According to optB88-vdW//r²SCAN+rVV10, the reaction Si-H* + SiMe3(NMe2) → Si-SiMe3* + HNMe2 (SiMe3(NMe2) = (dimethylamino)trimethylsilane) on H–Si(110) (every top-layer Si singly H-terminated) (simulation cell cross-section 1.25 nm²) (remark: r2SCAN+rVV10 missed its lab check on barriers; a higher saddle may lie on the way; the saddle covers only part of the step) has an activation barrier (from the adsorbed state) of 1.65 eV and a transition-state energy (relative to the separated reactants) of 1.05 eV.

According to RPBE//r²SCAN+rVV10, the reaction Ru(dmbd)(CO)3 → Ru(dmbd)(CO)2* + CO (neutral ligand's displacement; dmbd = 2,3-dimethylbutadiene) on hydroxylated α-Al2O3(0001) surface (15.3 bridging OH nm⁻²) (periodic surface cell, 1.37 nm²) (remark: not checked against measurements) has an activation barrier (from the adsorbed state) of 1.81 eV, a transition-state energy (relative to the separated reactants) of 2.09 eV, a reverse barrier (from the adsorbed products) of 0.26 eV and an overall barrier (largest rise from any state to a later one, desorption included) of 2.09 eV.

At the RPBE//r²SCAN+rVV10 level, the etch step (*O)2SiF2 + HCl(g) → (*O)SiClF2 + *OH (HCl breaking the Si-O back bond; once the site has reacted with 1 HF) on amorphous SiO2 with 4.1 OH per nm² (at a site where one Si atom starts bonded to F at 1.57, F at 1.58, O at 1.59, O at 1.61 Å, 1.45 nm² cell) (remark: r2SCAN+rVV10 missed its lab check on barriers; one patch of a glass that a learned potential made; one site of one small amorphous model; the surface is metastable, as it has a lower form) shows an activation barrier (from the adsorbed state) of 1.39 eV, a transition-state energy (relative to the separated reactants) of 1.36 eV and a reverse barrier of 1.28 eV.

According to rev-vdW-DF2//r²SCAN+rVV10, the reaction RuCp2 → Ru(C5H5)* + C5H5* (dissociative adsorption) on clean (111) surface of Rh (periodic surface cell, 0.99 nm²) (remark: r2SCAN+rVV10 missed its lab check on barriers; a barrierless path may exist; a higher saddle may lie on the way; a lower path may exist; crowded by its periodic images; its electronic state is in doubt; r2SCAN+rVV10's magnetism here may be an artefact; the saddle covers only a later part of the step; the saddle may be that of another motion) has an activation barrier (from the start of the path) of 0.10 eV, a transition-state energy (relative to the separated reactants) of -1.52 eV, a reverse barrier of 0.89 eV and an overall barrier (largest rise from any state to a later one) of 0.10 eV.